F⁻-assisted Ge–Si bond oxidation by H₂O₂ in water for the GeH₂(OH)-SiH₃ cluster model of SiGe, 3 further explicit waters, etchant at 1 mol/L, its parts already together, an alternative to the lowest path found, multistep oxidation; ωB97M-V/SMD//B3LYP-D4 (remark: this method missed its lab check; rough, as a constrained structure stands in for a saddle; ωB97M-V's barriers for Ge and SiGe are far above those from measured etch rates); Gibbs energy of activation at 25 °C taken as the largest increase from the reactants or any preceding minimum 91.0 kJ mol⁻¹
aqueous-phase oxidation of the Si-Si bond of SiF₃-Si(GeH₃)₃ (SiGe cluster model) by HO₂⁻, 3 further explicit waters, etchant at 1 mol/L, an alternative to the lowest path found, multistep oxidation; ωB97M-V/C-PCM//B3LYP-D4 (remark: this method missed its lab check; rough, as a constrained structure stands in for a saddle); Gibbs energy of activation at 25 °C taken as the largest increase from the reactants or any preceding minimum 59.8 kJ mol⁻¹
wet-etch step in which HF and H₃O⁺ in water jointly break the Ge-O bond of the SiGe cluster model GeH(SiH₃)₂-OH, 3 further explicit waters, etchant at 1 mol/L, its parts already together, associative path; r2SCAN-D4/SMD//B3LYP-D4 (remark: this method missed its lab check; rough, as its top isn't a saddle); Gibbs energy of activation at 25 °C taken as the largest increase from the reactants or any preceding minimum 19.4 kJ mol⁻¹; base-10 logarithm of the per-bond Eyring rate in s⁻¹ at 25 °C and a pre-associated etchant concentration of 1 mol L⁻¹ 9.4
aqueous cleavage of the Si-H bond of Si-H at a corner of a ten-atom cage cut from silicon and capped with H, as on a (111) face (a cluster model of silicon) by NH2O⁻, 3 further explicit waters, etchant at 1 mol/L, an alternative to the lowest path found, associative path; PBE0-D3(BJ)/SMD//B3LYP-D4 (remark: this method missed its lab check); Gibbs energy of activation at 25 °C taken as the largest increase from the reactants or any preceding minimum 109.8 kJ mol⁻¹
OH⁻-induced splitting of Si(OH)F₂-OSiH₃ (SiO₂ model cluster) at its Si–O bond under aqueous conditions, 2 further explicit waters, etchant at 1 mol/L, associative path; DLPNO-CCSD(T)/CBS//B3LYP-D4 plus ωB97M-V/SMD solvation (remark: this method missed its lab check); Gibbs energy of activation at 25 °C taken as the largest increase from the reactants or any preceding minimum 59.0 kJ mol⁻¹; log10 of the Eyring rate constant per bond (s⁻¹) at 25 °C and 1 M etchant 2.5
wet cleavage of the Si-O bond of Si(C₆H₅)(OH)₂-OSiH₃ by water, no added acid or base (cluster model of a low-k film or silane monolayer), 3 further explicit waters, in pure water, an alternative to the lowest path found, associative path; ωB97M-V/SMD//B3LYP-D4 (remark: this method missed its lab check); Gibbs energy of activation at 25 °C taken as the largest increase from the reactants or any preceding minimum 89.2 kJ mol⁻¹
HF₂⁻-induced splitting of TaO(OH)₂-OTaO(OH)₂ (Ta₂O₅ model cluster) at its Ta–O bond under aqueous conditions, 4 further explicit waters, etchant at 1 mol/L, a path on which the metal first binds the new group; PBE0-D3(BJ)/SMD//B3LYP-D4 (remark: this method missed its lab check; the metal has fewer neighbors than in many solids, so may react far more easily than its film; the metal may hold too few waters; ωB97M-V's barriers on metals are below measured ones; forms with a further bridge, which can be much lower, were left out); Gibbs energy of activation at 25 °C taken as the largest increase from the reactants or any preceding minimum 51.6 kJ mol⁻¹; log10 of the Eyring rate constant per bond (s⁻¹) at 25 °C and 1 M etchant 3.7
wet chemical oxidation of the Si-Si bond in silicon (cluster model SiF₃-SiH₂OH) by aqueous HO₂⁻, 3 further explicit waters, etchant at 1 mol/L, an alternative to the lowest path found, multistep oxidation; ωB97M-V/C-PCM//B3LYP-D4 (remark: this method missed its lab check); Gibbs energy of activation at 25 °C taken as the largest increase from the reactants or any preceding minimum 74.5 kJ mol⁻¹
HF₂⁻-induced splitting of Ga(OH)F(H₂O)-NHGa(OH)₂(H₂O) (GaN model cluster) at its Ga–N bond under aqueous conditions, 3 further explicit waters, etchant at 1 mol/L, a path on which the metal first binds the new group; LC-ωPBE-D3(BJ)/SMD//B3LYP-D4 (remark: this method missed its lab check; the metal has fewer neighbors than in many solids, so may react far more easily than its film; the metal may hold too few waters; ωB97M-V's barriers on metals are below measured ones; forms with a further bridge, which can be much lower, were left out); Gibbs energy of activation at 25 °C taken as the largest increase from the reactants or any preceding minimum 66.8 kJ mol⁻¹; log10 of the Eyring rate constant per bond (s⁻¹) at 25 °C and 1 M etchant 1.1
the aqueous oxidation of the Si-Sb bond of SiH2(OH)-SbH2 (a cluster model of antimony-doped silicon) by ClO⁻, 3 further explicit waters, etchant at 1 mol/L, a second alternative to the lowest path found, multistep oxidation; DLPNO-CCSD(T)/CBS//B3LYP-D4 plus ωB97M-V/SMD solvation (remark: this method missed its lab check; only the oxidant's O transfer was searched, and its Cl transfer may be much faster); Gibbs energy of activation at 25 °C taken as the largest increase from the reactants or any preceding minimum 40.9 kJ mol⁻¹
the aqueous cleavage of the Si-O bond of Si(CH3)2(OH)-OSiH3 (a cluster model of a low-k organosilicate) by H2PO4⁻, 3 further explicit waters, etchant at 1 mol/L, associative path; LC-ωPBE-D3(BJ)/SMD//B3LYP-D4 (remark: this method missed its lab check); Gibbs energy of activation at 25 °C taken as the largest increase from the reactants or any preceding minimum 98.2 kJ mol⁻¹; log10 of the Eyring rate constant per bond (s⁻¹) at 25 °C and 1 M etchant -4.4
wet chemical oxidation of the Si-Si bond in silicon (cluster model SiH(SiH₃)₂-SiH₃) by aqueous HO₂⁻, 4 further explicit waters, etchant at 1 mol/L, an alternative to the lowest path found, multistep oxidation; LC-ωPBE-D3(BJ)/SMD//B3LYP-D4 (remark: this method missed its lab check); Gibbs energy of activation at 25 °C taken as the largest increase from the reactants or any preceding minimum 82.0 kJ mol⁻¹
Si-H scission by OH⁻ (aq., SiH(GeH₃)F-H cluster for SiGe), 3 further explicit waters, etchant at 1 mol/L, associative path; LC-ωPBE-D3(BJ)/SMD//B3LYP-D4 (remark: this method missed its lab check; rough, as its top isn't a saddle); Gibbs energy of activation at 25 °C taken as the largest increase from the reactants or any preceding minimum 44.7 kJ mol⁻¹; log10 of the Eyring rate constant per bond (s⁻¹) at 25 °C and 1 M etchant 5.0
aqueous Si-Si cleavage reaction between HF and the Si(SiH₃)(OH)₂-SiH₃ cluster model of silicon, 6 further explicit waters, etchant at 1 mol/L, an alternative to the lowest path found, associative path; ωB97M-V/C-PCM//B3LYP-D4 (remark: this method missed its lab check); Gibbs energy of activation at 25 °C taken as the largest increase from the reactants or any preceding minimum 77.3 kJ mol⁻¹
the aqueous cleavage of the Si-Si bond of SiH(SiH3)2-SiH3 (a cluster model of silicon) by HF, 2 further explicit waters, etchant at 1 mol/L, direct path with no adduct; DLPNO-CCSD(T)/CBS//B3LYP-D4 plus ωB97M-V/SMD solvation (remark: this method missed its lab check); Gibbs energy of activation at 25 °C taken as the largest increase from the reactants or any preceding minimum 154.6 kJ mol⁻¹; log10 of the Eyring rate constant per bond (s⁻¹) at 25 °C and 1 M etchant -14.3
Si-O bond-breaking step in wet etching of low-k SiCOH (modeled by the Si(CH₃)F₂-OSiH₃ cluster) by H₃PO₄ in water, 3 further explicit waters, etchant at 1 mol/L, an alternative to the lowest path found, associative path; ωB97M-V/C-PCM//B3LYP-D4 (remark: this method missed its lab check); Gibbs energy of activation at 25 °C taken as the largest increase from the reactants or any preceding minimum 78.7 kJ mol⁻¹